Simulation summary

* BH2OC(CF3)(CHC(CF3)(O)) adsorbed on Ir(111): optB88-vdW//rev-vdW-DF2 (remark: the same calculation in rev-vdW-DF2 missed its lab check on binding energies; a bond is so stretched that an adsorbate may be little more than its pieces; some starts fell apart, so it may be short-lived) harmonic free energy of adsorption at 10 Pa (200 °C) -0.51 eV, harmonic free energy of adsorption at 10 Pa (300 °C) -0.20 eV, harmonic free energy of adsorption at 10 Pa (400 °C) 0.10 eV
* rutile TiO₂ supercell (8 formula units) with 1 Al substituting for Ti and 1 F for O, single-domain (110) film at 0 K, biaxial strain of +2%, lowest-energy atomic arrangement found, space group P1, ideal rutile basis with a ≤ b, constant-strain values: DFT-LDA (remark: the same calculation in r2SCAN+rVV10 missed its lab check; the cell is polar, so this may be a frozen ferroelectric's response; undoped rutile TiO2 comes out much too soft) permittivity between fields of ±1 MV/cm (normal to the film) 71.5, polarization induced by 1 MV/cm (normal to the film, in the stiffer sense) 5.60 μC/cm², energy density stored at 1 MV/cm (normal to the film, in the stiffer sense) 2.69 J/cm³
* AlN, layered hexagonal, buckling suppressed by constraint, cation-site dopants Zn (16.7%) and Ta (8.33%), zero pressure, one Al₃₆Zn₈Ta₄N₄₈ SQS: HSE06 on r2SCAN+rVV10 geometries (remark: this method missed its lab check) theoretical band gap (counting any defect levels) 1.77 eV
* Sc(CH₃CH(CH₂)CH₃)I2* → ScI₂* + CH₃CH(CH₂)CH₃* on the Al/Sc-terminated Al₃Sc(111) surface: RPBE//rev-vdW-DF2 (remark: the saddle is mainly another motion than the bond's breaking) activation barrier from the adsorbed reactant 0.81 eV
* Cr adatom on freestanding 1T-PtSe₂ (monolayer) with an isolated Pt vacancy: r2SCAN+rVV10 (remark: this method missed its lab check; may not be converged; the atom pulls one of the sheet's from its place; a much deeper state that heals the lattice may be missing) binding energy (at its deepest site, against the free atom, positive if bound) 7.40 eV, energy relative to bulk Cr (at its deepest site) -3.65 eV, energy relative to an adatom on the pristine sheet (at its deepest site) -5.72 eV
* amorphous mixed oxide of indium, gallium and zinc in the atomic proportions 1:3:6, Zn atom (bonded to 5 O at 1.93 to 2.20 Å), quenched sample no. 1, free of defects: LAK on r2SCAN geometries (remark: such values missed their lab check; a learned potential made the glass) quadrupole coupling C_Q of ⁶⁷Zn -12.3 MHz
* model SiOCH: methylated a-SiO₂, 2.8 Si-CH₃ nm⁻², 1.4 OH nm⁻², reaction O-H* + Ru(tmm)(CO)3 → O-Ru(CO)3(tmm·H)* (Ru(tmm)(CO)3 = tricarbonyl(trimethylenemethane)ruthenium) at a full inhibitor layer of acetic acid (bound by AcOH + OH* → C2H3O2* + H2O; 0.7 per nm²), lateral cell area 1.45 nm², under 10 Pa of gas: transition-state theory on optB88-vdW//r2SCAN+rVV10 (remark: not checked against measurements; one patch of a glass that a learned potential made; the slab may have a lower form; with estimated vibrations) log10 of the rate constant of the reaction from the adsorbed state in s⁻¹ (250 °C) -11.1
* amorphous SiCN:H with a hydrogen content of 39 at.% (simulation cell Si₃₆N₂₂C₂₈H₅₄), reaction Si-CH3 + HBr → Si-Br + CH4 of one molecule with one Si-CH3 bond, mean from a sample of 3 typical bonds: r2SCAN+rVV10 (remark: this method missed its lab check on reaction energies; the glass is a bond-switching model) reaction energy (from the free gas and the empty glass, with the by-product removed to the gas, negative if favourable) -1.23 eV
* m-hafnium oxide, (Vac_O–F_O) defect complex, first O site 4-coordinate by Hf, mean 2.20 Å, second O site 3-coordinate by Hf, mean 2.08 Å, spin-only moments 0 μB (charge -1) and 1 μB (charge -2): DD-r2SCAN (remark: a lower electronic state was found; such values missed their lab check) vertical photoionization energy (electron release from charge -2) 1.37 eV
* gaseous AlH(OH)2, name: hydridodihydroxoaluminium: ωB97X-D3(BJ) zero-point energy 0.934 eV, lowest harmonic wavenumber 238 cm-1, highest harmonic wavenumber 3969 cm-1
* tricarbonyl(2,3-dimethylbutadiene)ruthenium adsorbed on bare RuAl(110), molecular adsorption, coverage 1.00 nm⁻²: rev-vdW-DF2 (remark: at best metastable, as a reacted form is lower in r2SCAN+rVV10) shortest bond from adsorbate C to surface Ru 1.98 Å
* hydroxylated hexagonal La₂O₃(0001) at a coverage of 10.0 OH per nm², reaction O-H* + HfCl4 → O-HfCl3* + HCl (first ligand exchange), periodic surface cell, 1.20 nm²: RPBE//r2SCAN+rVV10 (remark: r2SCAN+rVV10 missed its lab check on barriers; a higher saddle may lie on the way; a lower path may exist; other bonds change too; the saddle may be that of another motion) activation barrier (from the adsorbed state) 1.16 eV, transition-state energy (relative to the separated reactants) -0.67 eV, reverse barrier (from an intermediate) 1.28 eV
* glassy Ga₂O₃, one H2 molecule, at the top of the barrier for crossing a ring of 4 Ga and 4 O at one periodic cell's bottleneck, centred 1.56 Å from the nearest atom of the undisturbed structure, closest gas–glass contact H–O 1.94 Å: r2SCAN+rVV10 (remark: a learned potential made the glass; for the intact gas, which may also react with the glass) harmonic wavenumber of the guest with the glass held still (highest mode) 4400 cm-1, harmonic wavenumber of the guest with the glass held still (2nd highest mode) 1090 cm-1, harmonic wavenumber of the guest with the glass held still (3rd highest mode) 760 cm-1, harmonic wavenumber of the guest with the glass held still (4th highest mode) 600 cm-1, harmonic wavenumber of the guest with the glass held still (5th highest mode) 380 cm-1
* N₂F₄(g) + e⁻ → NF₂⁻(g) + NF₂(g), parent molecule: tetrafluorohydrazine: CCSD(T)//ωB97X-D3(BJ) (remark: not checked against measurements) thermochemical threshold energy at 0 K -0.23 eV
* anatase phase of TiO₂, (101) film, +2% epitaxial strain, C2/m structure: DD-PBE0 on r2SCAN+rVV10 geometries (remark: not checked against measurements) theoretical band gap 3.52 eV
* V_Mo substitution paired with a neighbouring Te vacancy in unsupported monolayer 2H-MoTe₂: r2SCAN+rVV10 (remark: such values missed their lab check) transition level above valence band (-1/-2) 1.38 eV, transition level below conduction band (-1/-2) -0.21 eV, transition level relative to the vacuum level (-1/-2) -3.69 eV
* methyl-terminated OSG (SiCOH) with Me/Si ≈ 0.33 (Si₃₀C₁₀O₅₅H₃₀ cell), reaction Si-CH3 + NH3 → Si-NH2 + CH4 of one molecule with one Si-CH3 bond, at a typical Si–C linkage of 1.83 Å, target Si bonded to 3 O and 1 C, leaving C to 3 H and 1 Si, with Si–C–X angles of 109°, 111° and 112°: r2SCAN+rVV10 (remark: not checked against measurements; the glass is a bond-switching model) energy of the molecule beside the bond before it reacts (relative to the free gas and the empty glass) -0.41 eV
* 5-layer stack of WSe2 in AbA CaC AbA CaC AcA stacking, stacking order: bottom → top, anions: uppercase: r2SCAN+rVV10 spacing between the facing atomic planes of layers 1 and 2 (from the bottom) 3.279 Å, spacing between the facing atomic planes of layers 2 and 3 (from the bottom) 3.272 Å, spacing between the facing atomic planes of layers 3 and 4 (from the bottom) 3.272 Å, spacing between the facing atomic planes of layers 4 and 5 (from the bottom) 3.266 Å
* Ge (germanium), (Sn_Ge–Si_Ge) defect complex, at the measured lattice, charge 0, C3v symmetry, local vibrational mode: the 2nd highest of 2, mainly a stretch of Sn-Si: GGA-PBEsol harmonic wavenumber (64-site cell, one k-point) 355 cm-1
* interstitial O near the Si(001)/Si₄O₅N₂ interface, 5.0 Å into the amorphous Si4O5N2 from interface 2, bonded to 1 N + 1 Si at charge 0, bonded to 2 Si at charge -2, Fermi level at the VBM of Si, against O2 molecules: HISS (remark: one site in one model; not checked against measurements) formation energy (charge 0) -0.15 eV
* gas-phase dissociative electron attachment e⁻ + AlMe2(OtBu) → AlMe(OtBu)⁻ + CH3: PBE0-D3(BJ)//ωB97X-D3(BJ) (remark: not checked against measurements) thermochemical threshold energy at 0 K 2.41 eV
* Si₀.₅Ge₀.₅(100)-2×1 with one H per dimer atom, post-adsorption of 3.3 HCl/nm², 1.23 nm^2 surface supercell: r2SCAN+rVV10 (remark: a rebuilt layer, which a real surface needn't reach; one random arrangement of the alloy) mean Bader charge before the modification (lifted surface Si bonded to 3 Cl of the added atoms) 0.86 e, mean Bader charge after the modification (lifted surface Si bonded to 3 Cl of the added atoms) 2.24 e, mean length of the intact back bonds to Ge before the modification (lifted surface Si bonded to 3 Cl of the added atoms) 2.444 Å, mean length of the intact back bonds to Ge after the modification (lifted surface Si bonded to 3 Cl of the added atoms) 2.378 Å
* CH₃CH(CH₃)O on the (111) surface of nickel: rev-vdW-DF2 net Bader charge on the adsorbate -0.49 e, work function change on adsorption (one adsorbate per 0.85 nm²) -0.88 eV, highest harmonic wavenumber of the adsorbate 3015 cm-1
* bare W(110), bis(tert-butylimido)bis(dimethylamido)molybdenum adsorbed on a full inhibitor layer of butanal (bound by butanal → C4H7O* + ½ H2; 4.0 per nm²), 1.48 nm² cell: rev-vdW-DF2//r2SCAN+rVV10 (remark: not checked against measurements) molecular adsorption energy (negative if bound) -0.56 eV
* Mo (molybdenum) in Im3̄m, No. 229, Li_Mo defect: r²SCAN relaxation volume (216-site supercell) -3.0 Å³, distance from the defect atom to the nearest Mo atom 2.75 Å, Bader charge of the Li defect atom 0.83 e
* gas-phase dissociative ionization e⁻ + ZrCpBr → ZrBr⁺ + Cp + 2 e⁻: r2SCAN-D4//ωB97X-D3(BJ) (remark: not checked against measurements) thermochemical threshold energy at 0 K 11.38 eV
* amorphous InGaZnO₄ quenched at 270 K/ps, 96 O atoms, quenched sample no. 5, free of defects: HSE06 on r2SCAN geometries (remark: such values missed their lab check; a learned potential made the glass) mean size of the quadrupole coupling C_Q of ¹⁷O (over all) 3.71 MHz, mean size of the quadrupole coupling C_Q of ¹⁷O (over the 51 bonded to 3 metals) 4.85 MHz, mean size of the quadrupole coupling C_Q of ¹⁷O (over the 44 bonded to 4 metals) 2.37 MHz
* Lu₃Pd₄ in R3̄, No. 148, r2SCAN-optimized geometry: HSE ballistic conductance per area (across the (0001) plane) 0.319 ×10¹⁵ S/m², ballistic conductance per area (across the (10-10) plane) 0.337 ×10¹⁵ S/m², ballistic conductance per area (across the (11-20) plane) 0.342 ×10¹⁵ S/m², ballistic conductance per area (across the (10-11) plane) 0.327 ×10¹⁵ S/m²
* gas-phase dissociation CF3CH2CF3⁻ (rearranged) → CF3CH2CF2 + F⁻, parent molecule: 1,1,1,3,3,3-hexafluoropropane: ωB97M-V//ωB97X-D3(BJ) (remark: not checked against measurements; the ion is at best metastable) dissociation energy at 0 K 1.51 eV
* the gas-phase dissociative ionization e⁻ + ZrCl2I → ZrCl2⁺ + I + 2 e⁻: CCSD(T)//ωB97X-D3(BJ) (remark: not checked against measurements) thermochemical threshold energy at 0 K 11.03 eV
* polar orthorhombic (Pca21) Hf0.5Zr0.5O2, (011) film at +2% biaxial strain, one quasi-random Hf16Zr16O64 cell, single domain, axis 1 the long one and 3 along the polarization as counted from fluorite: GGA-PBEsol (remark: not checked against measurements) elastic constant C44 83 GPa, elastic constant C55 71 GPa, elastic constant C66 113 GPa
* Ni₂H in P3̄m1, No. 164: RPBE//rev-vdW-DF2 (remark: not checked against measurements) harmonic enthalpy of formation at 298 K (from solid Ni and H2 gas at 1 bar) 0.043 eV/atom